First-principles data

Within r2SCAN, Sb on Si's site in beta-Si3N4 (P63/m) (net spin 1 μB at charge 0 and 0 μB at charge -1, in a metastable form at charge -1) (remark: one charge is never the lowest (negative U); this method missed its lab check) is found to have a (0/-) level relative to the valence band maximum of 2.99 eV and a (0/-) level's depth below the conduction band minimum of 2.00 eV.
Within G0W0 from r2SCAN + r2SCAN relaxation energies, Ru on Hf's site in HfO2 (Pca21) (remark: not converged with the cell's size; less sure for a partly filled d or f shell; a charge may not be stable; the carriers may be the host's own; the host's gap may be too narrow; a doubtful quasiparticle; not checked against measurements) is found to have a (4+/3+) level relative to the valence band maximum of 0.19 eV.
Boron on the carbon site in 4H-SiC (P6₃mc) (at the k site of C, total magnetic moment 2 μ_B for q = +1 and 1 μ_B for q = 0) was studied in HISS (remark: this method missed its lab check), where its (+/0) level relative to the valence band maximum equals 0.25 eV and its (+/0) level's depth below the conduction band minimum equals 3.43 eV.
Within r2SCAN, N on O's site in amorphous In-Ga-Zn oxide (In:Ga:Zn = 1:1:2) (at an O site originally bonded to Ga at 1.88 Å, Zn at 2.02 Å, Zn at 2.07 Å, Zn at 2.08 Å) (remark: a learned potential made the glass; not checked against measurements, and a related check on crystals missed; one site in one model; may include the glass's own relaxation; includes a lasting rearrangement of the glass) is found to have a (+/-) level relative to the valence band maximum of 0.04 eV.
Carbon on a lattice site next to gold on a lattice site in Si (overall spin moment 0 μB when the defect charge is +1, 1 μB when it is 0) was studied in DD-r2SCAN, where its (+/0) level relative to the valence band maximum equals 0.24 eV and its (+/0) level's depth below the conduction band minimum equals 0.91 eV.
Tin on the aluminum site in AlN was studied in HSE06 (remark: the host's gap may be too narrow; this method missed its lab check), where its (+/-) level relative to the valence band maximum equals 4.50 eV and its (+/-) level's depth below the conduction band minimum equals 1.10 eV.
Within DD-RSH-CAM, boron on the selenium site in 2H-WSe₂ is found to have a (0/-) level relative to the valence band maximum of 0.27 eV and a (0/-) level's depth below the conduction band minimum of 1.24 eV.
Manganese on the gallium site in monoclinic Ga₂O₃ (gallium site having 6 oxygen neighbours, mean distance 2.00 Å, excess of spin-up over spin-down worth 3 μB at charge +1 and 4 μB at charge 0) was studied in r2SCAN (remark: this method missed its lab check), where its (+/0) level relative to the valence band maximum equals 1.87 eV and its (+/0) level's depth below the conduction band minimum equals 1.15 eV.
Cd on Ga's site next to a vacancy of N in wurtzite GaN (P63mc) (net spin 0 μB at charge +2 and 1 μB at charge +1) was studied in HISS (remark: one charge is never the lowest (negative U); this method missed its lab check), where its (2+/+) level relative to the valence band maximum equals 1.12 eV and its (2+/+) level's depth below the conduction band minimum equals 2.94 eV.
Within HSE06, Si adatom on free-standing monolayer 2H-MoS₂ (remark: such values missed their lab check) is found to have a (2+/+) level relative to the valence band maximum of 0.49 eV, a (2+/+) level's depth below the conduction band minimum of 1.73 eV, a CTL (+2/+1) w.r.t. vacuum of -5.88 eV, a (+/0) level relative to the valence band maximum of 1.24 eV, a (+/0) level's depth below the conduction band minimum of 0.98 eV and a CTL (+1/0) w.r.t. vacuum of -5.14 eV.